According to TASK, a monoclinic Cr2ScTe4(001) slab (space group #12) (d_slab = 18.4 Å) has a computed band gap of 0.00 eV.
According to HSE06, the (10-10) surface of ZrCoC (space group P-62m) (20.6 Å film) has a computed band gap of 0.00 eV.
According to r²SCAN, monoclinic AuBaSbSe3 (space group #11) has a computed band gap of 0.00 eV.
According to HSE06, monoclinic CdZn2BeSeTe3 (space group #8) has a computed band gap of 1.83 eV.